Calculated properties

r2SCAN gives PRhTe [Pbca, no. 61] a rms displacement at 298 K (Te, a) of 0.059 Å, a rms displacement at 298 K (Te, b) of 0.060 Å and a rms displacement at 298 K (Te, c) of 0.063 Å.
r2SCAN gives AlAu2 [Pnma, no. 62] a rms displacement at 298 K (Au, a) of 0.104 Å, a rms displacement at 298 K (Au, b) of 0.118 Å, a rms displacement at 298 K (Au, c) of 0.092 Å, a rms displacement at 298 K (Al, a) of 0.113 Å, a rms displacement at 298 K (Al, b) of 0.106 Å and a rms displacement at 298 K (Al, c) of 0.107 Å.
r2SCAN predicts that Gd3MgAlS7 [P63] has a rms displacement at 298 K (S, c) of 0.087 Å and a rms displacement at 298 K (S, perpendicular to c) of 0.088 Å.
r2SCAN+U gives CrGa2MoO6 [C2/c, no. 15] a rms displacement at 298 K (Ga, a) of 0.064 Å, a rms displacement at 298 K (Ga, b) of 0.067 Å, a rms displacement at 298 K (Ga, c) of 0.064 Å, a rms displacement at 298 K (Cr, a) of 0.062 Å, a rms displacement at 298 K (Cr, b) of 0.058 Å and a rms displacement at 298 K (Cr, c) of 0.057 Å.